DFT results

## SnGe5 in P63mc, neutral Ge vacancy (site 4 of 5), 48-atom cell, Ge-rich
HSE06 results
remark: doubtful: it includes the strain energy of another functional's geometry
ΔE_f: 1.6 eV

## (110) tetragonal Mg4ScZn5 surface in P4/mmm, 9.2 Å slab
MS-PBEl results
remark: doubtful: the cells may differ in a second way, such as a distortion that only some of them made, so their differences needn't come from the stated change
density of states within about 0.2 eV of the Fermi energy: 0.446 states/eV per atom

## 3R β-CuCNS in R3m, Ti substituting for Cu, 1 in 16
r2SCAN results
M_tot per cell: 3 Bohr magnetons
maximum site-projected spin moment: 1.428 Bohr magnetons

## pyrite-type GeN2, O substituting for N, 1 in every 16 substituted
HSE06 results
remark: doubtful: it includes the strain energy of another functional's geometry
substitution energy: -0.6 eV

## cubic PdZn3 in Pm-3m
WC results
density of states within about 0.2 eV of the Fermi energy: 0.289 states/eV per atom
average electron speed at the Fermi level: 11.70 10⁵ m/s

## orthorhombic In4GaAlSb6 in Pmm2, Cd substituting for In (site 2 of 4), 1 in every 8 substituted
SevenNet-0 (machine-learned potential) results
substitution energy: 0.0 eV

## tetragonal Ag9Zn2Al in P4/mmm
HSE06 results
density of states within about 0.4 eV of the Fermi energy: 0.257 states/eV per atom

## Mg3Zn4O7 in Imm2, In substituting for Mg (site 2 of 2), 1 in 6
PBEsol+D3 results
remark: doubtful: it includes the strain energy of another functional's geometry
substitution energy: 3.2 eV